| compound | space group | system | experiment | functional | remark | result |
|---|---|---|---|---|---|---|
| molybdenum mononitride | Amm2 | tungsten substituting for molybdenum, -3% (10-10) epitaxial strain, dopant fraction 1/16 | - | PBEsol | - | density of states within about 0.4 eV of the Fermi level 0.512 states/eV per atom |
| antimony trisulfide | C2/m | - | - | rev-vdW-DF2 | - | hole mass (harmonic mean over directions) 3.431 m_e |
| FeB-type HfSi | Pnma | neutral Hf vacancy, 32-atom cell | - | PBEsol | - | density of states within about 0.4 eV of the Fermi level 0.357 states/eV per atom |
| CdZnSe2 | Pmc21 | (010) surface, 7.2 Å film | - | r²SCAN | - | surface energy 0.3 J/m² |
| antifluorite sodium telluride | - | - | a = 7.314 Å (antifluorite), density = 2.9 g/cm³ | PBEsol | - | lattice constant a 7.237 Å; density 3.042 g/cm³; mean distance to the nearest neighbour 3.134 Å; shortest distance between two atoms 3.134 Å |
| Ca3SSe2 (11-20) surface | P-6m2 | 6.1 Å thin film | - | PBE | - | surface energy 0.7 J/m² |
| Al5InP6 | Cm | - | - | r²SCAN | - | hole mass (harmonic mean over directions) 0.345 m_e |
| HfTi3N4 | R-3m | neutral Ti vacancy (site 1 of 2), 32-atom cell, from the pure elements | - | LDA | doubtful: it includes the strain energy of another functional's geometry | defect formation energy 4.3 eV |
| InGaAlP3 | P3m1 | - | - | r²SCAN | - | hole mass (harmonic mean over directions) 0.262 m_e |
| AgSbBr4 | P2/m | - | - | SCAN | doubtful: it includes the strain energy of another functional's geometry | energy of formation -0.7 eV per atom |
| PbFCl-type BaFBr | - | neutral fluorine monovacancy, 24-atom host supercell | - | HSE06@PBE | doubtful | net spin moment of the cell 1 μB |
| InBAlAs3 | Imm2 | neutral interstitial aluminum, 30-atom supercell, referenced to the pure elements | - | r²SCAN | doubtful: it includes the strain energy of another functional's geometry | defect formation energy 1.9 eV |